DFT results

Q: What does DFT-r2SCAN give for KUO2S (P4mm, No. 99)?
A: The Vzz at the K nucleus is 3.12 ×10²¹ V/m², the quadrupole asymmetry parameter for potassium is 0.00, the abs(CQ) for K is 4.54 MHz, the max. NQR freq. (K) is 2.27 MHz, the Vzz at the O nucleus is -2.24 ×10²¹ V/m² and the quadrupole asymmetry parameter for oxygen is 0.61.